Calculated properties

| compound | system | functional | remark | result |
|---|---|---|---|---|
| gas-phase reaction SnCl3(NCO) → SnCl3 + NCO | - | CCSD(T)//PBE0-D3(BJ) | not checked against measurements | bond dissociation enthalpy at 298 K 345.4 kJ/mol |
| gas-phase reaction Ta(NEt)F3 → Ta(NEt)F2 + F | - | ωB97M(2)//PBE0-D3(BJ) | - | bond dissociation enthalpy at 298 K 619.5 kJ/mol |
| gas-phase reaction NbCl4(NiPr2) → NbCl4 + NiPr2 | - | PBE0-D3(BJ) | not checked against measurements | bond dissociation enthalpy at 298 K 239.8 kJ/mol; ΔS_rxn at 298 K and 1 bar 207 J/(mol K) |
| gas-phase reaction Bi(SiMe3)3 → Bi(SiMe3)2 + SiMe3 | - | ωB97M(2)//PBE0-D3(BJ) | not checked against measurements | bond dissociation enthalpy at 298 K 243.9 kJ/mol |
| gas-phase reaction IrCp(CO)(SMe2) → IrCp(SMe2) + CO | - | r2SCAN-D4//PBE0-D3(BJ) | not checked against measurements; a ground state's spin is unsure | bond dissociation enthalpy at 298 K 305.0 kJ/mol |
| the gas-phase reaction W(C6H6)(CO)3 → W(CO)3 + C6H6 | - | ωB97M-V//PBE0-D3(BJ) | not checked against measurements | bond dissociation enthalpy at 298 K 330.4 kJ/mol; Gibbs energy change on reaction at 298 K and 1 bar 281 kJ/mol; Gibbs energy change on reaction at 500 K and 1 bar 245 kJ/mol; Gibbs energy change on reaction at 700 K and 1 bar 210 kJ/mol |
| gas-phase reaction SiMe3(NHSiMe3) → SiMe2(NHSiMe3) + Me | - | ωB97M-V//PBE0-D3(BJ) | - | bond dissociation enthalpy at 298 K 394.5 kJ/mol; Gibbs energy change on reaction at 298 K and 1 bar 344 kJ/mol; Gibbs energy change on reaction at 500 K and 1 bar 309 kJ/mol; Gibbs energy change on reaction at 700 K and 1 bar 275 kJ/mol |
| gas-phase reaction GeH(NMe2)3 → Ge(NMe2)3 + H | - | CCSD(T)//PBE0-D3(BJ) | - | bond dissociation enthalpy at 298 K 341.4 kJ/mol |
| gas-phase reaction Ti(CF3)Cl3 → TiCl3 + CF3 | - | PBE0-D3(BJ) | - | bond dissociation enthalpy at 298 K 176.8 kJ/mol; ΔS_rxn at 298 K and 1 bar 175 J/(mol K) |
| gas-phase reaction WCp2H2 → WCpH2 + Cp | - | ωB97M(2)//PBE0-D3(BJ) | not checked against measurements; far from the other functionals; a ground state's spin is unsure | bond dissociation enthalpy at 298 K 580.7 kJ/mol |
| the gas-phase reaction ZnHF → ZnF + H | - | ωB97M-V//PBE0-D3(BJ) | - | bond dissociation enthalpy at 298 K 343.5 kJ/mol; Gibbs energy change on reaction at 298 K and 1 bar 309 kJ/mol; Gibbs energy change on reaction at 500 K and 1 bar 286 kJ/mol; Gibbs energy change on reaction at 700 K and 1 bar 262 kJ/mol |
| gas-phase reaction Cu(NEtMe) → Cu + NEtMe | - | PBE0-D3(BJ) | not checked against measurements | bond dissociation enthalpy at 298 K 173.1 kJ/mol; ΔS_rxn at 298 K and 1 bar 130 J/(mol K) |
| the gas-phase reaction Co(acac)(CO)2 → Co(acac)(CO) + CO | acac: acetylacetonato | PBE0-D3(BJ) | this method missed its lab check; a ground state's spin is unsure | bond dissociation enthalpy at 298 K 91.0 kJ/mol; ΔS_rxn at 298 K and 1 bar 141 J/(mol K) |
| gas-phase reaction BiEtCl2 → BiCl2 + Et | - | r2SCAN-D4//PBE0-D3(BJ) | not checked against measurements | bond dissociation enthalpy at 298 K 179.8 kJ/mol |
| the gas-phase reaction TiF(OH)3 → TiF(OH)2 + OH | - | CCSD(T)//PBE0-D3(BJ) | not checked against measurements | bond dissociation enthalpy at 298 K 441.9 kJ/mol |
| gas-phase reaction Rh(Me-amd)(cod) → Rh(cod) + Me-amd | Me-amd: N,N'-dimethylacetamidinato, cod: 1,5-cyclooctadiene | ωB97M(2)//PBE0-D3(BJ) | not checked against measurements; far from the other functionals | bond dissociation enthalpy at 298 K 407.1 kJ/mol |
| gas-phase reaction Rh(OAc)3 → Rh(OAc)2 + OAc | - | ωB97M(2)//PBE0-D3(BJ) | not checked against measurements | bond dissociation enthalpy at 298 K 318.3 kJ/mol |
| the gas-phase reaction Mo(NtBu)2Cl2 → Mo(NtBu)2Cl + Cl | - | PBE0-D3(BJ) | - | bond dissociation enthalpy at 298 K 409.8 kJ/mol; ΔS_rxn at 298 K and 1 bar 151 J/(mol K) |
| gas-phase reaction Co(SiH3)(CO)4 → Co(CO)4 + SiH3 | - | r2SCAN-D4//PBE0-D3(BJ) | not checked against measurements | bond dissociation enthalpy at 298 K 242.7 kJ/mol |
| the gas-phase reaction SnCl3(NiPr2) → SnCl3 + NiPr2 | - | CCSD(T)//PBE0-D3(BJ) | not checked against measurements | bond dissociation enthalpy at 298 K 256.9 kJ/mol |
| gas-phase reaction As(SMe)3 → As(SMe)2 + SMe | - | r2SCAN-D4//PBE0-D3(BJ) | not checked against measurements | bond dissociation enthalpy at 298 K 227.9 kJ/mol |
| gas-phase reaction Se(vinyl)2 → Se(vinyl) + vinyl | - | r2SCAN-D4//PBE0-D3(BJ) | not checked against measurements | bond dissociation enthalpy at 298 K 282.2 kJ/mol |
| the gas-phase reaction Si(NMe2)2 → Si(NMe2) + NMe2 | - | r2SCAN-D4//PBE0-D3(BJ) | not checked against measurements | bond dissociation enthalpy at 298 K 319.8 kJ/mol |
| gas-phase reaction Ru(PhEt)(chd) → Ru(chd) + PhEt | PhEt: ethylbenzene, chd: 1,3-cyclohexadiene | CCSD(T)//PBE0-D3(BJ) | not checked against measurements | bond dissociation enthalpy at 298 K 340.7 kJ/mol |